DFT results

[r2SCAN+U] AuV2O6 [No. 2]: total magnetic moment per atom = 0.00 μ_B/atom
[r2SCAN] Ti2Nb [No. 139]: total magnetic moment per atom = 0.00 μ_B/atom
[r2SCAN+rVV10] C18H10CuN4O4 [P-1]: total magnetic moment per atom = 0.00 μ_B/atom
[r2SCAN] Hf2MnSi2 [P4/mbm]: total magnetic moment per atom = 0.52 μ_B/atom
[r2SCAN] V2RhPt3 [No. 25]: total magnetic moment per atom = 0.00 μ_B/atom
[r2SCAN] CoNiPd [I4mm]: total magnetic moment per atom = 1.00 μ_B/atom
[r2SCAN] Fe2ZrGe [No. 225]: total magnetic moment per atom = 0.00 μ_B/atom
[r2SCAN] Hf3V8Mo [R3m]: total magnetic moment per atom = 0.28 μ_B/atom
[r2SCAN] Ti6V7 [No. 166]: total magnetic moment per atom = 0.00 μ_B/atom
[r2SCAN+U] ZnCr3O(PO4)3 [No. 11]: total magnetic moment per atom = 0.15 μ_B/atom
[r2SCAN+rVV10] C28H28N2NiO2S4 [No. 2]: total magnetic moment per atom = 0.03 μ_B/atom
[r2SCAN+rVV10] Rb3U2HfTe6 [No. 12]: total magnetic moment per atom = 0.00 μ_B/atom
[r2SCAN] Fe2Ni5Ir [No. 55]: total magnetic moment per atom = 1.32 μ_B/atom
[r2SCAN] BiAlCrO6 [P42nm]: total magnetic moment per atom = 0.00 μ_B/atom
[r2SCAN+rVV10] Sr4P [Fdd2]: total magnetic moment per atom = 0.20 μ_B/atom
[r2SCAN+rVV10] CsYbGaTe3 [No. 63]: total magnetic moment per atom = 0.04 μ_B/atom